First-principles data

WC predicts that Hg replacing Sb in α-Cs3Sb2Cl9 (P-3m1, #164) (site fraction 1/4) (remark: doubtful) has a net spin moment of the cell of 0.323 μB and a largest spin moment on one atom of 0.063 μB.
r2SCAN gives Ni replacing Zn (site 4 of 7) in rhombohedral MgZn7O8 (R3m, #160) (site fraction 1/21) a net spin moment of the cell of 2 μB and a largest spin moment on one atom of 1.638 μB.
r2SCAN predicts that As substituting for Se (next to 4 Zn) in MgZn2SSe2 (Imm2) (1 in 10) has a net spin moment of the cell of 1 μB and a largest spin moment on one atom of 0.278 μB.
r2SCAN predicts that a neutral missing vanadium atom (site 1 of 2) in trigonal V2WMoTe8 (P3m1, #156) (periodic cell with 48 atoms) (remark: doubtful: the moment doesn't fit the electron count, so bands are partly filled on this k-mesh) has a net spin moment of the cell of 5.293 μB and a largest spin moment on one atom of 1.253 μB.
mTASK gives B replacing O in pyrite-type MgO2 (12.5% B substitution) a net spin moment of the cell of 1 μB and a largest spin moment on one atom of 0.331 μB.
r²SCAN+rVV10 predicts that W replacing Bi (next to 3 S) in trigonal Bi3Te2S (P-3m1, #164) (16.7% W substitution) has a net spin moment of the cell of 3 μB and a largest spin moment on one atom of 2.185 μB.
PBEsol+U predicts that Ni replacing Mn in orthorhombic Mg3MnO4 (Cmmm, #65) (site fraction 1/8) has a net spin moment of the cell of 3 μB and a largest spin moment on one atom of 4.589 μB.
PBEsol gives a neutral Li-on-Ta antisite defect in cubic LiTaCoAl (F-43m, #216) (periodic cell with 32 atoms) (remark: doubtful: the moment doesn't fit the electron count, so bands are partly filled on this k-mesh) a net spin moment of the cell of 2.666 μB and a largest spin moment on one atom of 0.269 μB.
r2SCAN gives Cd substituting for Tl (site 2 of 2) in SrTl2SnCl6 (R3) (1 in 8) a net spin moment of the cell of 1 μB and a largest spin moment on one atom of 0.267 μB.
optB86b-vdW gives Ba replacing K in a sheet of KOsOBr4 (site fraction 1/4) (remark: doubtful: the cells may be in different spin or electronic states, so their differences needn't come from the stated change) a net spin moment of the cell of 0.993 μB.
LDA gives C replacing O in orthorhombic Ca3SiO (Imma, #74) (site fraction 1/6) (remark: doubtful: the moment doesn't fit the electron count, so bands are partly filled on this k-mesh) a net spin moment of the cell of 0.725 μB and a largest spin moment on one atom of 0.268 μB.
PBEsol predicts that Bi replacing Se in tetragonal MgTl2SiSe4 (I-42m, #121) (site fraction 1/16) (remark: doubtful) has a net spin moment of the cell of 0.329 μB and a largest spin moment on one atom of 0.080 μB.
GAM gives a neutral O self-interstitial in rhombohedral Sc3Al3WO12 (R3, #146) (periodic cell with 38 atoms) a net spin moment of the cell of 2 μB and a largest spin moment on one atom of 0.748 μB.
r²SCAN+D3(BJ) gives S replacing F (site 1 of 2) in monoclinic MgMoF6 (C2/m, #12) (site fraction 1/24) a net spin moment of the cell of 7 μB and a largest spin moment on one atom of 1.278 μB.
TASK gives Sc substituting for Li in Li2O (Fm-3m) (1 in 32) a net spin moment of the cell of 2 μB and a largest spin moment on one atom of 0.793 μB.
r²SCAN0 predicts that a neutral missing Ga atom (site 2 of 4) in rhombohedral InGa4P5 (R3m, #160) (periodic cell with 30 atoms) (remark: doubtful) has a net spin moment of the cell of 0.001 μB and a largest spin moment on one atom of 0.020 μB.